diffusion of the pair of substitutional Si and a vacancy on Ni sites along the Σ7 (321)[-111] symmetric tilt grain boundary in CsCl-type NiAl was studied in RPBE (remark: not checked against measurements; the defect's lowest form includes an antisite, and might come apart), where its segregation energy from the same defect in bulk NiAl (negative if bound) equals -1.14 eV.